First-principles data

## Fe4SeTe3 (P4mm)
LDA results
magnetic moment per atom: 1.11 Bohr magnetons per atom